DFT results

| formula | space group | system | method | remark | result | experiment |
|---|---|---|---|---|---|---|
| rhombohedral barium rhenium fluoride (BaReF₆) | R3̄ | - | DFT (r2SCAN) | - | lowest zone-centre optic mode frequency (negative when imaginary) 20.93 1/cm | - |
| tetragonal silver tin antimonide (Ag₄SnSb) | P4/mmm | under biaxial strain of +0.5% in the (110) plane | DFT (LDA) | - | calculated electronic band gap 0.00 eV | - |
| trigonal barium strontium copper silicide (BaSrCu₂Si₂) | P3̄m1 | - | MACE-MPA-0 (machine-learned potential) | without LO-TO splitting | highest-frequency Γ mode without LO–TO splitting 212 1/cm | - |
| Mg2SiO4 | Fd-3m | -1.2% biaxial strain in the (001) plane | hybrid DFT (HSE06) | - | calculated minimum vertical band gap 7.142 eV | unstrained Mg2SiO4 (forsterite, Pnma): band gap = 8.7 eV (300 K, normal-incidence specular reflectance) |